Q: What does HSE06 give for a neutral O monovacancy (V(O)) (site 2 of 2) in Zr4O (#148) (30-atom supercell)?
A: The average DOS within approximately ±0.4 eV of the Fermi level is 0.451 states/eV per atom.

Task: estimate the LDA result for Hf2NbS3Te3 (#156).
Answer: average DOS within approximately ±0.4 eV of the Fermi level 0.445 states/eV per atom

Task: estimate the LDA (VWN) result for Zr4Sn (#74).
Answer: average DOS within approximately ±0.4 eV of the Fermi level 1.197 states/eV per atom

Task: estimate the r2SCAN result for O substituting for N in ZrNbCN (P3m1) (11.1% O).
Answer: average DOS within approximately ±0.4 eV of the Fermi level 0.250 states/eV per atom

Task: estimate the PBEsol result for Li substituting for Mg in CaMg2Au2 (I4/mmm) (1 in 10).
Answer: average DOS within approximately ±0.4 eV of the Fermi level 0.431 states/eV per atom

Task: estimate the PBEsol result for Au at the Cu position (Au(Cu)) in Ca4Cu (#221) (1 out of 8) (remark: doubtful).
Answer: average DOS within approximately ±0.4 eV of the Fermi level 1.054 states/eV per atom

Task: estimate the PBEsol result for Ca2Pt3AuGe4 (#21).
Answer: average DOS within approximately ±0.4 eV of the Fermi level 0.433 states/eV per atom

Task: estimate the LDA result for ScAg8Zn2 (#12).
Answer: average DOS within approximately ±0.4 eV of the Fermi level 0.303 states/eV per atom

Q: What does PBEsol give for B5N4As (#44)?
A: The average DOS within approximately ±0.4 eV of the Fermi level is 0.037 states/eV per atom.

Q: What does PBEsol give for neutral antisite Zr on the Ag sublattice (Zr(Ag)) in Zr4Ag (#139) (25-atom supercell)?
A: The average DOS within approximately ±0.4 eV of the Fermi level is 1.164 states/eV per atom.

Task: estimate the r2SCAN+SOC result for TiB (Pnma).
Answer: average DOS within approximately ±0.4 eV of the Fermi level 0.492 states/eV per atom

Task: estimate the HSE06 result for EuRu2Si2 (#139).
Answer: average DOS within approximately ±0.4 eV of the Fermi level 0.341 states/eV per atom, electron spin polarization in an energy window around E_F 40.77 % and max. atomic spin moment m_s 6.934 μB